Simulation summary

α-Ge₃N₄, +2% strain along [0001], no Poisson relaxation
functional: GGA-PBE
remark: doubtful
hole effective mass (harmonic mean over directions): 1.488 m_0
strain energy: 4.575 meV per atom

Zn₃CaO₄ (space group #121), +0.5% strain applied along the [100] axis
functional: LDA
hole effective mass (harmonic mean over directions): 1.084 m_0
strain energy: 0.048 meV per atom
σ (uniaxial, tension positive): 0.242 GPa

Zr₂HfSiO₈ (space group #6)
functional: GGA-PBEsol
hole effective mass (harmonic mean over directions): 2.034 m_0

CdLa2P2Te (space group P-6m2)
functional: GGA-PBE
hole effective mass (harmonic mean over directions): 0.498 m_0
elastic modulus C11: 60.83 GPa
elastic modulus C12: 33.76 GPa
elastic modulus C13: 33.17 GPa
elastic modulus C33: 84.40 GPa

CeTh₂O₆ (space group #71)
functional: GGA-PBEsol
remark: doubtful
hole effective mass (harmonic mean over directions): 1.221 m_0

vacancy-ordered double perovskite PtCs₂I₆, under biaxial strain of +2.4% in the (111) plane
functional: GGA-PBEsol
remark: doubtful
hole effective mass (harmonic mean over directions): 0.849 m_0

Mg₃GeO₄ (space group #8)
functional: LDA
remark: doubtful
hole effective mass (harmonic mean over directions): 2.268 m_0

NbNa₃Se₄ (space group #217)
functional: LDA
hole effective mass (harmonic mean over directions): 0.568 m_0
G_Hill: 5.59 GPa
aggregate Young's modulus Y (VRH): 15.74 GPa
elastic modulus C11: 50.35 GPa
elastic modulus C12: 17.01 GPa